First-principles data

We ran r2SCAN on the (Sn_Ga + Be_Ga) complex in beta-gallium(III) oxide (C2/m) (charge 0, on the Ga site with 4 O at 1.84 to 1.87 Å and the Ga site with 6 O at 1.94 to 2.08 Å, atom: Sn with 6 O at 2.02 to 2.12 Å, part of the defect) and found that its QTAIM atomic charge of Sn in the ground state is 2.55 e.
We ran HSE06 on the (In_Hf + F_O) complex in monoclinic hafnia (charge +1, spin 1/2, on the O site with 3 Hf at a mean 2.08 Å, about C1 symmetry, nucleus: O with 3 Hf at 2.04 to 2.16 Å, 2.69 Å from the atom with the most spin) and found that its ¹⁷O A-tensor eigenvalue of smallest magnitude is 0.60 MHz, its ¹⁷O HFC principal value A_ii (second largest in magnitude) is 1.07 MHz, its principal component of A(¹⁷O) with the largest absolute value is -39.5 MHz and its core-polarisation term of the isotropic ¹⁷O HFCC is 11.4 MHz.
We ran HSE06 on an O vacancy close to the interface between SiO2 and 4H-SiC(1-100) (at a depth of 1.3 Å in amorphous SiO2 from interface 1, 2-fold coordinated by Si) (remark: one site in one model; a metastable level; its rebonding leaves an atom further out short of a bond; not converged with the cell's size; this method missed its lab check) and found that its Fermi level above the 4H-SiC VBM at which charge states +2 and +1 have equal formation energy is 0.67 eV, its E_C − ε(+2/+1) of 4H-SiC is 2.47 eV, its trap energy E_T − E_V for the +2/+1 transition, with respect to the a-SiO2 valence band is 2.85 eV and its thermodynamic transition level (+2/+1), energy below the conduction band minimum of amorphous SiO2 is 4.62 eV.
When the aqueous cleavage of the Si-O bond of Si(OH)3-OAl(OH)3⁻ (a cluster model of a silicate of Al) by water (helped by H3PO4) (3 extra explicit H2O, [etchant] = 1 M, associative pathway) is calculated with LC-ωPBE-D3(BJ)/SMD//B3LYP-D4 (remark: this method missed its lab check; includes the metal's uptake of water; the metal may hold too few waters; forms with a further bridge, which can be much lower, were left out), the Gibbs free energy of the reactant complex relative to the separated reactants at 25 °C is -15.8 kJ/mol and the relative free energy of the product complex (PC) at 25 °C, with the sum of the isolated reactants set to zero is -6.7 kJ/mol.
We ran G0W0@ωB97X-D3(BJ)//ωB97X-D3(BJ) on gaseous SiMe(NHMe) (name: methyl(methylamido)silicon) and found that its binding energy of occupied level 1, counted from the highest, with levels of like energy grouped is 8.4 eV, its binding energy of occupied level 2, counted from the highest, with levels of like energy grouped is 10.0 eV, its binding energy of occupied level 3, counted from the highest, with levels of like energy grouped is 11.9 eV, its binding energy of occupied level 4, counted from the highest, with levels of like energy grouped is 13.8 eV, its binding energy of occupied level 5, counted from the highest, with levels of like energy grouped is 14.0 eV and its binding energy of occupied level 6, counted from the highest, with levels of like energy grouped is 14.3 eV.
When the electrode reaction [GeF(OH)5]²⁻ + 2H⁺ + 2e⁻ ⇄ [GeOF(OH)]²⁻ + 3H2O (aqueous) is calculated with r2SCAN-D4/SMD//B3LYP-D4 with 12 explicit outer waters (remark: the method's mean absolute error on like measurements is 0.30 V), the standard reduction potential on the SHE scale is -0.46 V.
We ran LAK with a full core hole on r2SCAN geometries on an O atom (neighbours Ga at 1.84 Å (which has 4 O), Ga at 1.86 Å (5 O), Zn at 1.92 Å (5 O)) in amorphous multicomponent oxide with In, Ga and Zn cations in a mole ratio of 2:3:1 (non-defective cell, melt-quench realization 2, spectrum broadened by 1 eV, photon energies calibrated using the experimental ZnO peak) (remark: not checked against measurements; a learned potential made the glass) and found that its absolute height of the 1st of 3 peaks in the oxygen K-edge absorption spectrum is 0.95 Mb, its maximum cross-section σ_max of O K-edge absorption peak 2 of 3 is 0.96 Mb and its O K-edge XAS peak height (absolute cross section, 3rd of 3 peaks) is 0.88 Mb.
We ran HSE06 on the point defect B_As in ordered AlSb0.125As0.875 (F-43m) (ordered alloy, Wyckoff position 4b, coordinated by 4 Al at an average distance of 2.48 Å) (remark: may be too deep) and found that its (-/2-) CTL above the VBM is 0.57 eV and its (-/2-) CTL below the CBM is 1.09 eV.
When Ga-on-As defect near the interface of Al2O3 on an As-terminated GaAs(001) substrate (6.5 Å into the GaAs from interface 2, the lower As-terminated (001) face of GaAs against Al2O3, at a site bonded to 4 Ga) is calculated with TASK (remark: one site in one model; one charge is only metastable; not converged with the cell's size; the same calculation in HSE06 missed its lab check), the thermodynamic charge transition level ε(+1/0) referenced to the GaAs valence band maximum is -0.15 eV.
We ran detailed balance with unit sticking on rev-vdW-DF2 on ZrI4 adsorbed on Al-terminated D023-ZrAl3(110) (remark: this method missed its lab check on binding energies) and found that its log10 of the thermal desorption rate constant k_des in s⁻¹ at 200 °C is -10.9, its log10 of the thermal desorption rate constant k_des in s⁻¹ at 300 °C is -5.9 and its log10 of the thermal desorption rate constant k_des in s⁻¹ at 400 °C is -2.5.
We ran r2SCAN-D4/SMD//B3LYP-D4 on the cleavage of the Si–O bond in the Hf silicate model cluster SiF3-OHf(OH)3 by aqueous HF in the presence of H3O⁺ (3 additional explicit water molecules, 1 M preassociated etchant, associative pathway) (remark: this method missed its lab check; includes the metal's uptake of water; the metal may hold too few waters; forms with a further bridge, which can be much lower, were left out) and found that its Gibbs free energy of the reactant complex relative to the separated reactants at 25 °C is -71.3 kJ/mol, its Gibbs free energy of the first transition state (Si-F bond formation) relative to the separated reactants at 25 °C is -48.7 kJ/mol, its G(first intermediate, adduct) − G(separated reactants) at 25 °C is -80.6 kJ/mol, its ΔG(TS2, 2 H transfers) vs. separated reactants at 25 °C is -52.8 kJ/mol, its second-intermediate free energy referenced to the free reactants (adduct, 25 °C) is -58.5 kJ/mol and its G_rel of the 3rd TS (Si-O bond-forming step, T = 25 °C, zero at separated reactants) is -46.6 kJ/mol.
We ran harmonic transition-state theory on RPBE//rev-vdW-DF2 on the decomposition of Al(CH3)3* to Al(CH3)2* + CH3* on CH3-covered Al/Co-terminated CoAl(110) at 6.6 CH3/nm² (lateral cell area: 0.91 nm²) (remark: the layer rearranges into a higher form than its reference, and a lower one may exist; only an estimate, as no saddle converged; DFT didn't follow the whole path) and found that its log10(reaction probability per collision from the gas) at 300 °C, site blocking by the layer ignored is -35.7.